Calculated properties

Within B3LYP-D4/C-PCM, the second intermediate in the aqueous cleavage of the Si-O bond of Si(NH2)2(OH)-OSiH3 (a cluster model of silicon oxynitride) by HF2⁻ with NH4⁺ (3 further explicit waters, etchant at 1 mol/L, its parts already together, associative path; at this point: adduct) is found to have a Si-O distance (bond to the leaving group) of 1.633 Å, a Si-F distance (new bond) of 1.646 Å and an angle between the new bond and the bond to the leaving group of 116 degrees.